Computed values

* Tl$_5$BiSe$_4$ (No. 12): PET-OMat-S (machine-learned potential) polycrystalline shear modulus in the Voigt-Reuss-Hill approximation 7.53 GPa, VRH Young's modulus 18.72 GPa, Poisson's ratio (Hill) 0.243, speed of sound (longitudinal, polycrystalline) 1.716 km s⁻¹, polycrystalline transverse sound velocity 1.000 km s⁻¹, θ$_D$ from the mean sound velocity 101.8 K
* HfTi$_7$Al$_2$N$_6$ (No. 156): MACE-MPA-0 (machine-learned potential) polycrystalline shear modulus in the Voigt-Reuss-Hill approximation 136.3 GPa, VRH Young's modulus 335.7 GPa, elastic tensor component C$_{11}$ 371.1 GPa, elastic tensor component C$_{12}$ 102.9 GPa, elastic tensor component C$_{13}$ 135.5 GPa, elastic tensor component C$_{33}$ 391.2 GPa
* Yb$_2$H$_2$BrCl (No. 99): HSE polycrystalline shear modulus in the Voigt-Reuss-Hill approximation 14.58 GPa, VRH Young's modulus 34.49 GPa, YbHCl–YbHBr mixing energy (P4/nmm endmembers as reference) 5.288 meV/atom, Poisson's ratio (Hill) 0.182, speed of sound (longitudinal, polycrystalline) 2.374 km s⁻¹, polycrystalline transverse sound velocity 1.479 km s⁻¹
* Zr$_3$Ga$_3$Al (No. 12): PET-MAD-S 1.6 (machine-learned potential) polycrystalline shear modulus in the Voigt-Reuss-Hill approximation 69.35 GPa, VRH Young's modulus 172.3 GPa, Poisson's ratio (Hill) 0.242, speed of sound (longitudinal, polycrystalline) 5.607 km s⁻¹, polycrystalline transverse sound velocity 3.270 km s⁻¹, θ$_D$ from the mean sound velocity 407.2 K
* CoNi3Cu2 (P4mm): PET-OMat-S (machine-learned potential) polycrystalline shear modulus in the Voigt-Reuss-Hill approximation 77.36 GPa, VRH Young's modulus 202.9 GPa, elastic tensor component C$_{11}$ 311.0 GPa, elastic tensor component C$_{12}$ 81.98 GPa, elastic tensor component C$_{13}$ 149.4 GPa, elastic tensor component C$_{33}$ 233.7 GPa
* In$_3$Cu$_2$Co$_2$Sb$_3$ (No. 156): MACE-MPA-0 (machine-learned potential) polycrystalline shear modulus in the Voigt-Reuss-Hill approximation 25.36 GPa, VRH Young's modulus 67.97 GPa, elastic tensor component C$_{11}$ 102.8 GPa, elastic tensor component C$_{12}$ 58.96 GPa, elastic tensor component C$_{13}$ 55.65 GPa, elastic tensor component C$_{33}$ 91.94 GPa
* SrCaZn2O4 (Pmn21): MACE-MPA-0 (machine-learned potential) polycrystalline shear modulus in the Voigt-Reuss-Hill approximation 50.00 GPa, VRH Young's modulus 123.9 GPa, max. Γ phonon freq. (computed cell) 576.7 cm^-1, SrZnO$_2$–CaZnO$_2$ mixing energy (Pnma endmembers as reference) 11.11 meV/atom, Poisson's ratio (Hill) 0.239, speed of sound (longitudinal, polycrystalline) 5.401 km s⁻¹
* Hg$_2$Zn$_3$Se$_3$Te$_2$ (No. 8): Stillinger-Weber (force field) polycrystalline shear modulus in the Voigt-Reuss-Hill approximation 24.11 GPa, VRH Young's modulus 63.98 GPa, Poisson's ratio (Hill) 0.327, speed of sound (longitudinal, polycrystalline) 3.736 km s⁻¹, polycrystalline transverse sound velocity 1.895 km s⁻¹, θ$_D$ from the mean sound velocity 210.9 K